Calculated properties

Formula, Symmetry, System, Method, Remark, Result
Hg4CoO5, C2/m, -, PBE+U, -, enthalpy of formation -0.7 eV atom⁻¹
Pt2LiIn, P4/mmm, -, DFT-PBE, -, D(E) averaged from about 0.2 eV below to about 0.2 eV above EF 0.304 states/eV per atom; mean magnitude of the group velocity on the Fermi surface 8.114 10⁵ m/s
cubic perovskite CsMgF3, -, -, PBEsol+D3(BJ), -, computed Eg^dir 6.825 eV
Ti3VSi8, C222, -2% biaxial strain in the (001) plane, DFT-PBEsol, -, a-axis length 7.948 Å; cell parameter along the b axis 8.277 Å; c-axis length 4.744 Å; density 4.461 g/cm3; mean nearest-neighbour distance 2.462 Å; shortest bond length from Ti to its first coordination sphere 2.474 Å
Ag2MgGeS4, No. 40, -, DFT-PBEsol, -, atomic volume 22 A^3/atom
Na2Mn3NbO8, No. 166, -, DFT-PBEsol, not the ground state, net spin moment 0.8 μB/atom
AlTaO4, No. 36, "under uniaxial strain of +3% in the [001] direction, other dimensions fixed", DFT (LDA), doubtful, electron band mass 2.13 m₀
W2Sn2S5Te3, P3m1, -, LAK, -, D(E) averaged from about 0.4 eV below to about 0.4 eV above EF 0.217 states/eV per atom